compound & space group & case & functional & remark & result \\
\hline
L10 PtCo & P4/mmm & -1.5% biaxial strain in the (001) plane & DFT (r2SCAN) & doubtful & strain energy per atom 7.977 meV per atom \\
chloranil (C$_{6}$Cl$_{4}$O$_{2}$) & - & +1.5% biaxial strain in the (001) plane & rVV10 & - & strain energy per atom 0.369 meV per atom; mean in-plane stress σ$_{∥}$ (positive = tensile) 0.233 GPa \\
Cu$_{2}$SiSe$_{3}$ & P2$_{1}$/c & -0.75% biaxial strain in the (001) plane & PET-MAD-S 1.6 (machine-learned potential) & - & strain energy per atom 0.680 meV per atom; mean in-plane stress σ$_{∥}$ (positive = tensile) -0.658 GPa \\
CuAu$_{3}$ & Pm$\bar{3}$m & -2% biaxial strain in the (111) plane & EAM (force field) & - & strain energy per atom 9.600 meV per atom; mean in-plane stress σ$_{∥}$ (positive = tensile) -5.253 GPa \\
IrRe$_{3}$ & Pm$\bar{3}$m & -1% biaxial strain in the (001) plane & PET-OMat-S (machine-learned potential) & - & strain energy per atom 4.356 meV per atom; mean in-plane stress σ$_{∥}$ (positive = tensile) -4.765 GPa \\
Cu$_{6}$Sc$_{2}$Ge & C2/m & -1.5% uniaxial strain along [100] & MACE-MPA-0 (machine-learned potential) & - & strain energy per atom 1.340 meV per atom; applied uniaxial stress (σ > 0 for tension) -1.966 GPa \\
AuPd & R$\bar{3}$m & -1.5% biaxial strain in the (11-20) plane & EAM (force field) & - & strain energy per atom 4.521 meV per atom; mean in-plane stress σ$_{∥}$ (positive = tensile) -3.000 GPa \\
Ga$_{2}$Ni$_{3}$Sc & P6$_{3}$/mmc & -1% uniaxial strain along [0001] & PET-OMat-S (machine-learned potential) & - & strain energy per atom 0.618 meV per atom; applied uniaxial stress (σ > 0 for tension) -1.462 GPa \\
PdNiCo$_{10}$Mn$_{8}$ & I4/mmm & -2.4% biaxial strain in the (001) plane & PET-OMat-S (machine-learned potential) & - & strain energy per atom 9.800 meV per atom; mean in-plane stress σ$_{∥}$ (positive = tensile) -5.538 GPa \\
In$_{2}$NSb & R3m & +3% shear strain between [0001] and [11-20] & PET-OMat-S (machine-learned potential) & - & strain energy per atom 0.718 meV per atom; shear stress component 0.305 GPa \\
ordered GeS$_{0.5}$Te$_{0.5}$ & R3m & +1.5% biaxial strain in the (0001) plane & DFT (PBEsol) & - & strain energy per atom 3.291 meV per atom; mean in-plane stress σ$_{∥}$ (positive = tensile) 1.638 GPa \\
y-Y$_{2}$Si$_{2}$O$_{7}$ & - & -1% biaxial strain in the (001) plane & PET-OMat-S+D3(BJ) (machine-learned potential) & - & strain energy per atom 1.841 meV per atom; mean in-plane stress σ$_{∥}$ (positive = tensile) -2.289 GPa \\
ScBN$_{2}$ & C2/m & -1% uniaxial strain along [100] & DFT (r2SCAN) & - & strain energy per atom 1.061 meV per atom; applied uniaxial stress (σ > 0 for tension) -3.683 GPa \\
Ni$_{2}$AgIO$_{6}$ & R3 & +2% biaxial strain in the (0001) plane, other dimensions held & PET-OMat-S (machine-learned potential) & not the ground state & strain energy per atom 8.658 meV per atom; mean in-plane stress σ$_{∥}$ (positive = tensile) 5.550 GPa \\
Ta$_{2}$Sr$_{2}$O$_{7}$ & Cmc2$_{1}$ & +3% biaxial strain in the (001) plane & DFT (r2SCAN) & - & strain energy per atom 21.27 meV per atom; mean in-plane stress σ$_{∥}$ (positive = tensile) 8.069 GPa \\
AlGa$_{6}$N$_{3}$As$_{4}$ & Imm2 & +1.12% shear strain between [010] and [001] & N12 & - & strain energy per atom 0.426 meV per atom; shear stress component 0.740 GPa \\